Calculated properties

LDA run on a bilayer of α-In2Se3-type In2Te3 (fourfold side down) in AbBcA CbBaC stacking, sites lettered from the bottom, anions in capitals (remark: not checked against measurements; rough, as the gap is nearly or fully closed; a layer's own planes slip at some shifts, so it may keep its form only by symmetry) finished: E_rel (reference: AbBcA BaAcB stacking) = -7.58 meV per unit cell, vdW gap d_vdW (atomic plane to atomic plane) = 2.948 angstrom, ΔV (top vacuum − bottom vacuum) = -1484.9 mV, interlayer shear mode frequency in the rigid-layer approximation = 13.6 cm⁻¹, interlayer breathing frequency ωLB in the rigid-layer model = 21.0 cm⁻¹
r2SCAN+rVV10 run on bilayer of α-In2Se3-type Al2Te3 (fourfold side down) in AbBcA AcCbA stacking, stacking written from the bottom layer up, anion sites capitalized (remark: not checked against measurements; rough, as the gap is nearly or fully closed) finished: E_rel (reference: AbBcA BaAcB stacking) = 84.08 meV per unit cell, vdW gap d_vdW (atomic plane to atomic plane) = 4.313 angstrom, ΔV (top vacuum − bottom vacuum) = -2515.0 mV